First-principles data

| compound | symmetry | case | functional | remark | result |
|---|---|---|---|---|---|
| elemental silicon-I | - | (Co_{i} + Zn_{Si}) complex, charge -1, spin 1, about C3v symmetry, nucleus: Si with 4 Si at 2.34 to 2.37 Å, 4.44 Å from the atom with the most spin, mean of 6 alike | PBEsol on HSE06 geometries | - | spin density integrated over the atom's Voronoi cell 0.019 electrons |
| monoclinic hafnium(IV) oxide | - | (Zr_{Hf} + In_{Hf}) complex, charge 0, spin 1/2, about C1 symmetry, nucleus: Hf with 7 O at 2.05 to 2.24 Å, 2.11 Å from the atom with the most spin | HSE06 | - | spin density integrated over the atom's Voronoi cell -0.007 electrons; l = 1 component of the spin population in the atom's PAW sphere -0.001 electrons; d-projected spin magnetization within the atom's PAW sphere -0.008 electrons |
| hafnium(IV) silicate (HfSiO4) | I41/amd | Mn_{Hf}, charge +1, spin 2, about Cs symmetry, nucleus: Si with 4 O at 1.57 to 1.66 Å, 3.52 Å from the atom with the most spin | DD-PBE0 on HSE06 geometries | the ground state is unsure | spin density integrated over the atom's Voronoi cell -0.015 electrons |
| A-lanthanum sesquioxide | - | (Ge_{La} + F_{O}) complex, charge +1, spin 1/2, on the O site with 6 La at a mean 2.73 Å, about Cs symmetry, nucleus: La with 6 O at 2.33 to 2.69 Å and 1 F at 2.69 Å, 3.97 Å from the atom with the most spin, mean of 2 alike | PBEsol on HSE06 geometries | this charge is never the stable one | spin density integrated over the atom's Voronoi cell 0.008 electrons |
| zincblende carborundum | - | (P_{Si} + B_{C}) complex, 3C polytype, charge +1, spin 1/2, about Cs symmetry, nucleus: Si with 3 C at 1.87 to 1.90 Å and 1 B at 2.01 Å, 2.01 Å from the atom with the most spin, mean of 2 alike | PBEsol on HSE06 geometries | probably depends on the cell's size | spin density integrated over the atom's Voronoi cell 0.048 electrons |
| wurtzite AlN | P63mc | Be on Al's site next to a vacancy of N, charge +1, spin 1/2, about Cs symmetry, nucleus: Al with 4 N at 1.88 to 1.91 Å, 3.0 Å from the atom with the most spin, mean of 2 alike | r2SCAN on HSE06 geometries | - | spin density integrated over the atom's Voronoi cell 0.005 electrons |
| cubic indium monophosphide | F-43m | Fe_{In}, charge -1, spin 2, about D2d symmetry, nucleus: In with 4 P at 2.56 Å, 8.34 Å from the atom with the most spin, mean of 4 alike | DD-PBE0 on HSE06 geometries | - | spin density integrated over the atom's Voronoi cell 0.002 electrons |
| rutile tin(IV) oxide | P42/mnm | Ag_{Sn}, charge 0, spin 1/2, about C2h symmetry, nucleus: Sn with 6 O at 2.06 to 2.07 Å, 5.73 Å from the atom with the most spin, mean of 4 alike | PBEsol on HSE06 geometries | - | spin density integrated over the atom's Voronoi cell 0.000 electrons |
| quartz (silicon(IV) oxide) | P3221 | (O_{i} + S_{O}) complex, charge +1, spin 1/2, about C1 symmetry, nucleus: S with 1 O at 1.57 Å and 1 Si at 2.17 Å, part of the defect and with the most spin | DD-PBE0 on HSE06 geometries | - | spin density integrated over the atom's Voronoi cell 0.711 electrons |
| monoclinic gallium sesquioxide | - | (H_{i} + Li_{Ga}) complex, charge +1, spin 1, on the Ga site with 4 O at a mean 1.84 Å, about Cs symmetry, nucleus: Ga with 4 O at 1.82 to 1.89 Å, 1.89 Å from the atom with the most spin, mean of 2 alike | HSE06 | - | spin density integrated over the atom's Voronoi cell -0.006 electrons; net s-electron spin within the atom's projector augmented-wave sphere -0.005 electrons; l = 1 component of the spin population in the atom's PAW sphere -0.010 electrons; d-projected spin magnetization within the atom's PAW sphere 0.005 electrons |
| α-aluminum(III) oxide | - | (Vac_{O} + Ca_{Al}) complex, charge 0, spin 1/2, about C1 symmetry, nucleus: Al with 5 O at 1.83 to 1.96 Å, with the most spin | HSE06 | - | spin density integrated over the atom's Voronoi cell 0.268 electrons; net s-electron spin within the atom's projector augmented-wave sphere 0.027 electrons; l = 1 component of the spin population in the atom's PAW sphere 0.042 electrons; d-projected spin magnetization within the atom's PAW sphere 0.015 electrons |
| HfZrO4 | Pc | N on O's site next to a vacancy of O, polar orthorhombic phase, Hf and Zr in alternate (001) planes, charge 0, spin 1/2, on the O site with 1 Hf and 2 Zr at a mean 2.11 Å and the O site with 2 Hf and 2 Zr at a mean 2.19 Å, about C1 symmetry, nucleus: Hf with 6 O at 2.06 to 2.27 Å and 1 N at 2.15 Å, 6.39 Å from the atom with the most spin | r2SCAN on HSE06 geometries | - | spin density integrated over the atom's Voronoi cell 0.011 electrons |